DFT-r2SCAN run on YScInN3 (C2/m), (100) surface, 9.8 Å film finished: IP = 3.3 eV
DFT-HSE06 run on Al5As4Sb (R3m), (11-20) surface, 4.1 Å film finished: IP = 6.0 eV
rev-vdW-DF2 run on ordered Sc0.5Al0.5N (I4_1/amd), (0 0 1) slab, 4.2 Å film finished: IP = 3.9 eV
DFT (LDA) run on ordered GeS0.25Se0.25Te0.5 (Pm), atomically thin sheet, 1 layer finished: IP = 4.5 eV
HSE06@PBE run on plumbous bromide (Cmce), atomically thin sheet, 1 layer finished: IP = 7.6 eV
DFT (LDA) run on ordered SnS1.25Se0.75 (P3m1), atomically thin sheet, 2 layers (remark: doubtful) finished: IP = 6.2 eV
DFT-PBEsol run on W3SSe5, atomically thin sheet (remark: doubtful) finished: IP = 5.2 eV
vdW-DF2 run on ordered Mg0.5Zn0.5O, slab cut parallel to the (001) plane, about 9 Å thick ({100} on the underlying cubic axes), with Ca for the outermost Zn finished: IP = 2.3 eV